Calculated properties

1. amorphous InGaZnO4 of low density (5.53 g/cm³), O atom (bonded to 2 Ga and 1 Zn at 1.85 to 1.93 Å), defect-free, quenched sample 2: LAK on r²SCAN geometries (remark: such values missed their lab check; a learned potential made the glass) ¹⁷O quadrupole coupling C_Q (eQV_zz/h) 4.75 MHz